According to PBE, CoMgO2 (P3m1) (remark: not the ground state) has an energy of formation of -1.6 eV/atom. According to vdW-DF-cx, FeRuSc2O6 (R3) (remark: doubtful: it includes the strain energy of another functional's geometry) has an energy of formation of -2.5 eV/atom. At the TPSS level, HfSnSi2O8 (Pm) (remark: doubtful: it includes the strain energy of another functional's geometry) shows an energy of formation of -2.5 eV/atom. According to PBEsol, WTi4CN4 (Imm2) (remark: doubtful: it includes the strain energy of another functional's geometry) has an energy of formation of -1.4 eV/atom. According to PBEsol, Pt4GeSi (P-6) has an energy of formation of -0.5 eV/atom. According to SevenNet-l3i5 (machine-learned potential), TaAlCa2O6 (P4/mmm) has an energy of formation of -3.0 eV/atom. According to r²SCAN, TlYO3 (R32) has an energy of formation of -2.3 eV/atom. According to LDA, VGeSi (I4mm) (remark: doubtful: it includes the strain energy of another functional's geometry) has an energy of formation of -0.3 eV/atom. At the PBEsol level, GaTlPAs (Pmm2) shows an energy of formation of 0.0 eV/atom. According to PET-MAD-S 1.6 (machine-learned potential), GaAlNAs (P3m1) has an energy of formation of -0.5 eV/atom. At the PBE level, Ti2HfO6 (C2) shows an energy of formation of -3.1 eV/atom. At the PBEsol level, Hg3Mg3SeTe5 (P3m1) shows an energy of formation of -0.5 eV/atom. At the PBE+D3(BJ) level, NbNiS4 (P-6m2) shows an energy of formation of -0.7 eV/atom. At the LDA level, In4SeS3 (P1) (remark: doubtful: it includes the strain energy of another functional's geometry) shows an energy of formation of -0.6 eV/atom. According to AM05, TaNbC2 (P4/mmm) has an energy of formation of -0.7 eV/atom. At the PBEsol level, zuktamrurite (FeP2) shows an energy of formation of -0.7 eV/atom. Measurements on it find a formation enthalpy of -46 kcal/mol (298 K).